DFT results

At the HSE06 on r2SCAN geometries level, an O atom (bonded to 1 In, 1 Ga and 1 Zn; 3.13 Å from the defect) at an O vacancy holding two H (charge +2; as one H on metal and a hydroxyl; the missing O was bonded to 2 In, 1 Ga and 1 Zn; nearest metals Ga at 1.7 Å, Zn at 2.0 Å, In at 2.6 Å, In at 2.9 Å and Ga at 3.1 Å) in a-InGaZnO₄ at a low density of 5.53 g/cm³ (remark: such values missed their lab check; a learned potential made the glass) shows a quadrupole coupling C_Q of ¹⁷O of 6.15 MHz. According to DFT-r2SCAN, an O atom (bonded to 2 In and 2 Zn; 3.54 Å from the defect) at an O vacancy (charge 0; the missing O was bonded to 2 In and 2 Zn; nearest metals In at 1.8 Å, In at 2.2 Å, Zn at 2.4 Å, Zn at 3.0 Å and Zn at 3.4 Å) in a-InGaZnO (In:Ga:Zn = 1:1:4) (remark: such values missed their lab check; a learned potential made the glass; it may ionize in a larger cell) has a quadrupole coupling C_Q of ¹⁷O of 2.34 MHz and a field-gradient asymmetry η of 0.79. At the HSE06 on r2SCAN geometries level, an O atom (bonded to 2 In and 1 Zn; 2.96 Å from the defect) at an O vacancy holding two H (charge 0; as two H on metals; the missing O was bonded to 2 In and 2 Zn; nearest metals In at 2.2 Å, In at 2.2 Å, Zn at 2.6 Å, Zn at 3.1 Å and In at 3.7 Å) in a-InGaZnO (In:Ga:Zn = 2:1:2) (remark: such values missed their lab check; a learned potential made the glass) shows a quadrupole coupling C_Q of ¹⁷O of 5.95 MHz. At the LAK on r2SCAN geometries level, an O atom (neighbours Ga at 1.88 Å (which has 4 O), In at 2.09 Å (5 O), In at 2.18 Å (5 O), In at 2.58 Å (6 O); 2.48 Å from the defect) at an O vacancy (charge +2; the missing O was bonded to 3 In; nearest metals In at 2.3 Å, In at 2.3 Å, In at 2.5 Å, In at 3.1 Å and In at 3.2 Å) in a-InGaZnO (In:Ga:Zn = 10:1:1) (remark: such values missed their lab check; a learned potential made the glass) shows a quadrupole coupling C_Q of ¹⁷O of 3.10 MHz and a field-gradient asymmetry η of 0.49. According to LAK on r2SCAN geometries, an O atom (bonded to 4 In at 2.10 to 2.26 Å) in a-InZnO (In:Zn = 1:1) (defect-free, quenched sample 4) (remark: such values missed their lab check; a learned potential made the glass) has a quadrupole coupling C_Q of ¹⁷O of 2.38 MHz. According to DFT-r2SCAN, an O atom (bonded to 3 In and 1 Ga; 3.68 Å from the defect) at interstitial H (charge -1; as H on metal; nearest metals In at 1.8 Å, Ga at 1.8 Å, In at 3.1 Å, Ga at 3.1 Å and In at 3.4 Å) in amorphous In-Ga-Zn oxide (In:Ga:Zn = 3:1:1) (remark: such values missed their lab check; a learned potential made the glass; usually not the lowest form at this charge; the sign means little, as η is near 1) has a quadrupole coupling C_Q of ¹⁷O of -2.48 MHz and a field-gradient asymmetry η of 1. According to DFT-r2SCAN, an O atom (bonded to 3 In; to 4 In without the defect; 2.43 Å from the defect) at an O vacancy (charge +2; the missing O was bonded to 3 In; nearest metals In at 2.2 Å, In at 2.2 Å, In at 2.8 Å, In at 3.3 Å and In at 3.6 Å) in a-InZnO (In:Zn = 2:1) (remark: such values missed their lab check; a learned potential made the glass; includes a lasting rearrangement of the glass; the sign means little, as η is near 1) has a quadrupole coupling C_Q of ¹⁷O of -4.85 MHz and a field-gradient asymmetry η of 0.91. According to DFT-r2SCAN, an O atom (bonded to 2 In and 1 Zn; to 2 In, 1 Ga and 1 Zn without the defect; 2.67 Å from the defect) at an O vacancy holding one H (charge -1; as H on metal; the missing O was bonded to 1 In, 1 Ga and 2 Zn; nearest metals Zn at 2.0 Å, In at 2.1 Å, Zn at 2.3 Å, Ga at 2.4 Å and Zn at 2.9 Å) in a-InGaZnO (In:Ga:Zn = 5:1:6) (remark: such values missed their lab check; a learned potential made the glass; it may ionize in a larger cell; metals trap two of the electrons, and in HSE06 such forms are almost never as stable as charge +1) has a quadrupole coupling C_Q of ¹⁷O of 5.37 MHz and a field-gradient asymmetry η of 0.12. At the HSE06 on r2SCAN geometries level, an O atom (bonded to 3 In and 1 Ga; to 2 In and 1 Ga without the defect; 2.69 Å from the defect) at an O vacancy holding two H (charge 0; as two H on metals; the missing O was bonded to 4 In; nearest metals In at 1.9 Å, In at 2.4 Å, In at 2.6 Å, In at 3.5 Å and In at 3.6 Å) in a-InGaZnO (In:Ga:Zn = 2:1:1) (remark: such values missed their lab check; a learned potential made the glass; includes a lasting rearrangement of the glass; the sign means little, as η is near 1) shows a quadrupole coupling C_Q of ¹⁷O of 1.91 MHz. At the LAK on r2SCAN geometries level, an O atom (bonded to 2 Ga and 1 Zn; 3.20 Å from the defect) at interstitial H (charge -1; as H on metal; nearest metals Zn at 1.7 Å, Zn at 1.9 Å, Zn at 2.3 Å, Zn at 2.8 Å and Zn at 3.0 Å) in a-GaZnO (Ga:Zn = 1:1) (remark: such values missed their lab check; a learned potential made the glass; usually not the lowest form at this charge; includes a lasting rearrangement of the glass; the sign means little, as η is near 1) shows a quadrupole coupling C_Q of ¹⁷O of 4.47 MHz. At the LAK on r2SCAN geometries level, an O atom (neighbours Ga at 1.86 Å (which has 4 O), Zn at 1.97 Å (4 O), In at 2.04 Å (5 O); 3.13 Å from the defect) at an O vacancy (charge 0; the missing O was bonded to 1 In and 2 Ga; nearest metals Ga at 1.5 Å, Ga at 1.6 Å, In at 2.3 Å, Zn at 3.1 Å and Ga at 3.4 Å) in amorphous In-Ga-Zn oxide (In:Ga:Zn = 1:1:2) (remark: such values missed their lab check; a learned potential made the glass) shows a quadrupole coupling C_Q of ¹⁷O of 5.21 MHz and a field-gradient asymmetry η of 0.39. According to DFT-r2SCAN, an O atom (neighbours Ga at 1.84 Å (which has 4 O), Ga at 1.92 Å (3 O), In at 2.14 Å (5 O); 3.29 Å from the defect) at an O vacancy holding one H (charge -1; as H on metal; the missing O was bonded to 3 Ga; nearest metals Ga at 1.6 Å, Ga at 1.8 Å, Ga at 2.1 Å, Ga at 3.4 Å and Ga at 3.6 Å) in a-InGaZnO (In:Ga:Zn = 1:3:2) (remark: such values missed their lab check; a learned potential made the glass; metals trap two of the electrons, and in HSE06 such forms are almost never as stable as charge +1) has a quadrupole coupling C_Q of ¹⁷O of 3.89 MHz and a field-gradient asymmetry η of 0.45. According to HSE06 on r2SCAN geometries, an O atom (bonded to 4 In; 3.36 Å from the defect) at interstitial H (charge -1; as a hydroxyl; nearest metals In at 2.2 Å, In at 2.4 Å, In at 2.5 Å, In at 3.0 Å and In at 3.4 Å) in amorphous In2O3 (remark: such values missed their lab check; a learned potential made the glass; it may ionize in a larger cell; metals trap two of the electrons, and in HSE06 such forms are almost never as stable as charge +1) has a quadrupole coupling C_Q of ¹⁷O of -2.53 MHz. At the HSE06 on r2SCAN geometries level, an O atom (bonded to 1 In, 1 Ga and 1 Zn; to 1 In, 1 Ga and 2 Zn without the defect; 3.08 Å from the defect) at interstitial H (charge -1; as H on metal; nearest metals Ga at 1.6 Å, Ga at 2.4 Å, Zn at 2.5 Å, Zn at 3.0 Å and In at 3.5 Å) in amorphous In-Ga-Zn oxide (In:Ga:Zn = 2:2:1) (remark: such values missed their lab check; a learned potential made the glass; usually not the lowest form at this charge; includes a lasting rearrangement of the glass) shows a quadrupole coupling C_Q of ¹⁷O of 5.26 MHz. At the DFT-r2SCAN level, an O atom (bonded to 1 In and 2 Zn; 3.73 Å from the defect) at an O vacancy (charge 0; the missing O was bonded to 1 In and 2 Zn; nearest metals In at 1.7 Å, Zn at 1.7 Å, Zn at 2.6 Å, In at 3.5 Å and In at 3.6 Å) in a-InZnO (In:Zn = 5:1) (remark: such values missed their lab check; a learned potential made the glass) shows a quadrupole coupling C_Q of ¹⁷O of 4.72 MHz and a field-gradient asymmetry η of 0.40. At the LAK on r2SCAN geometries level, an O atom (bonded to 1 In and 2 Ga; 2.67 Å from the defect) at an O vacancy holding one H (charge -1; as H on metal; the missing O was bonded to 2 In and 2 Ga; nearest metals In at 2.0 Å, In at 2.3 Å, Ga at 2.3 Å, Ga at 2.3 Å and In at 2.9 Å) in a-InGaZnO (In:Ga:Zn = 3:2:1) (remark: such values missed their lab check; a learned potential made the glass; it may ionize in a larger cell; metals trap two of the electrons, and in HSE06 such forms are almost never as stable as charge +1; the sign means little, as η is near 1) shows a quadrupole coupling C_Q of ¹⁷O of -4.81 MHz. According to DFT-r2SCAN, an O atom (bonded to 2 In and 1 Zn; 3.22 Å from the defect) at an O vacancy (charge 0; the missing O was bonded to 1 In, 1 Ga and 1 Zn; nearest metals In at 1.4 Å, Zn at 1.9 Å, Zn at 2.7 Å, Ga at 3.1 Å and In at 3.4 Å) in a-InGaZnO (In:Ga:Zn = 4:2:3) (remark: such values missed their lab check; a learned potential made the glass) has a quadrupole coupling C_Q of ¹⁷O of -3.00 MHz and a field-gradient asymmetry η of 0.58. At the DFT-r2SCAN level, an O atom (bonded to 2 Ga; 2.81 Å from the defect) at an O vacancy (charge 0; the missing O was bonded to 3 Ga; nearest metals Ga at 1.6 Å, Ga at 1.7 Å, Ga at 2.4 Å, Ga at 2.8 Å and Zn at 3.1 Å) in a-GaZnO (Ga:Zn = 2:1) (remark: such values missed their lab check; a learned potential made the glass; includes a lasting rearrangement of the glass) shows a quadrupole coupling C_Q of ¹⁷O of -5.18 MHz and a field-gradient asymmetry η of 0.82. According to HSE06 on r2SCAN geometries, an O atom (bonded to 1 In and 3 Zn; 3.30 Å from the defect) at an O vacancy (charge 0; the missing O was bonded to 4 Zn; nearest metals Zn at 1.5 Å, Zn at 1.9 Å, Zn at 2.2 Å, Zn at 2.3 Å and Zn at 3.3 Å) in a-InZnO (In:Zn = 1:3) (remark: such values missed their lab check; a learned potential made the glass; includes a lasting rearrangement of the glass) has a quadrupole coupling C_Q of ¹⁷O of -2.29 MHz. At the DFT-r2SCAN level, an O atom (bonded to 4 In; to 3 In without the defect; 2.98 Å from the defect) at an O vacancy holding one H (charge +1; as H on metal; the missing O was bonded to 1 In and 2 Ga; nearest metals Ga at 1.7 Å, In at 2.2 Å, Ga at 2.8 Å, In at 3.4 Å and Ga at 3.6 Å) in a-InGaO (In:Ga = 1:1) (remark: such values missed their lab check; a learned potential made the glass; includes a lasting rearrangement of the glass) shows a quadrupole coupling C_Q of ¹⁷O of -3.65 MHz and a field-gradient asymmetry η of 0.71. According to HSE06 on r2SCAN geometries, an O atom (bonded to 2 In, 1 Ga and 1 Zn; to 1 In, 1 Ga and 1 Zn without the defect; 3.42 Å from the defect) at an O vacancy holding one H (charge -1; as H on metal; the missing O was bonded to 1 In, 2 Ga and 1 Zn; nearest metals Zn at 1.5 Å, Ga at 1.8 Å, Ga at 2.1 Å, Zn at 2.6 Å and In at 3.6 Å) in a-InGaZnO (In:Ga:Zn = 2:3:1) (remark: such values missed their lab check; a learned potential made the glass; metals trap two of the electrons, and in HSE06 such forms are almost never as stable as charge +1) has a quadrupole coupling C_Q of ¹⁷O of 3.67 MHz. According to DFT-r2SCAN, an O atom (bonded to 1 In, 1 Ga and 2 Zn; 2.63 Å from the defect) at an O vacancy (charge +2; the missing O was bonded to 1 In, 2 Ga and 1 Zn; nearest metals Zn at 2.3 Å, In at 2.6 Å, Ga at 2.8 Å, Ga at 2.9 Å and Ga at 3.1 Å) in a-InGaZnO (In:Ga:Zn = 1:3:6) (remark: such values missed their lab check; a learned potential made the glass) has a quadrupole coupling C_Q of ¹⁷O of -3.55 MHz and a field-gradient asymmetry η of 0.27. According to DFT-r2SCAN, an O atom (bonded to 3 In and 1 Zn at 2.06 to 2.22 Å) in amorphous In-Zn oxide (In:Zn = 1:2) (defect-free, quenched sample 1) (remark: such values missed their lab check; a learned potential made the glass) has a quadrupole coupling C_Q of ¹⁷O of 2.49 MHz and a field-gradient asymmetry η of 0.46. At the DFT-r2SCAN level, an O atom (bonded to 3 Ga at 1.87 to 1.93 Å) in amorphous In-Ga oxide (In:Ga = 3:1) (defect-free, quenched sample 2) (remark: such values missed their lab check; a learned potential made the glass) shows a quadrupole coupling C_Q of ¹⁷O of 7.32 MHz and a field-gradient asymmetry η of 0.12. According to DFT-r2SCAN, an O atom (bonded to 3 In and 1 Ga at 1.88 to 2.26 Å) in a-InGaO (In:Ga = 2:1) (defect-free, quenched sample 2) (remark: such values missed their lab check; a learned potential made the glass) has a quadrupole coupling C_Q of ¹⁷O of -1.94 MHz and a field-gradient asymmetry η of 0.43. At the HSE06 on r2SCAN geometries level, an O atom (bonded to 2 In and 1 Ga; 3.51 Å from the defect) at an O vacancy holding two H (charge +2; as one H on metal and a hydroxyl; the missing O was bonded to 2 In, 1 Ga and 1 Zn; nearest metals In at 1.6 Å, Ga at 2.4 Å, In at 2.5 Å, Zn at 2.8 Å and In at 3.7 Å) in amorphous In-Ga-Zn oxide (In:Ga:Zn = 4:1:1) (remark: such values missed their lab check; a learned potential made the glass) shows a quadrupole coupling C_Q of ¹⁷O of 5.26 MHz. At the LAK on r2SCAN geometries level, an O atom (bonded to 3 In and 1 Zn; 3.73 Å from the defect) at an O vacancy (charge +2; the missing O was bonded to 4 In; nearest metals In at 2.1 Å, In at 2.4 Å, In at 2.5 Å, In at 2.6 Å and Zn at 3.7 Å) in a-InGaZnO (In:Ga:Zn = 5:1:3) (remark: such values missed their lab check; a learned potential made the glass) shows a quadrupole coupling C_Q of ¹⁷O of 2.64 MHz. At the DFT-r2SCAN level, an O atom (bonded to 2 In and 1 Zn; 3.90 Å from the defect) at an O vacancy (charge +2; the missing O was bonded to 1 In, 2 Ga and 1 Zn; nearest metals Zn at 2.0 Å, In at 2.1 Å, Ga at 2.2 Å, Ga at 2.3 Å and In at 3.7 Å) in a-InGaZnO (In:Ga:Zn = 3:1:2) (remark: such values missed their lab check; a learned potential made the glass; includes a lasting rearrangement of the glass) shows a quadrupole coupling C_Q of ¹⁷O of 4.28 MHz and a field-gradient asymmetry η of 0.16. According to LAK on r2SCAN geometries, an O atom (bonded to 1 Ga and 3 Zn; 3.42 Å from the defect) at interstitial H (charge +1; as a hydroxyl; nearest metals Zn at 2.3 Å, Zn at 2.4 Å, Ga at 2.5 Å, Zn at 2.5 Å and Zn at 2.6 Å) in amorphous Ga-Zn oxide (Ga:Zn = 1:2) (remark: such values missed their lab check; a learned potential made the glass; the sign means little, as η is near 1) has a quadrupole coupling C_Q of ¹⁷O of -2.00 MHz.